Computed values

DFT (PBE) predicts that a neutral Ru vacancy (site 2 of 2) in NbRu3O8 in Cmmm (24-atom cell) has an average displacement of first-nearest-neighbor atoms away from the defect site of 0.067 Å and a maximum atomic displacement in the host lattice of 0.218 Å.

PBE0 predicts that the Cd_Al defect (site 3 of 4) in ScGaAl2N4 in Pmm2, #25 (Cd doping level: 25%) has a theoretical occupied-unoccupied gap of 0.000 eV.

DFT (PBE) predicts that the (001) surface of scheelite-type YVO4 in I41/a (11.3 Å film) has an IP of 7.28 eV.

PET-OMAD-S (machine-learned potential) gives the (100) Ti2VMoN2 surface in Imm2, #44 (6.0 Å thin film) an E_surf of 2.06 J m-2.